DFT results

According to PET-OMat-S (machine-learned potential), TaVNbWO8 [Imm2] (remark: doubtful: the cell and its end members may not have kept one structure) has a ΔH_mix relative to Ta2NbWO8 (Imm2) and V2NbWO8 (Imm2) of -47.25 meV/atom.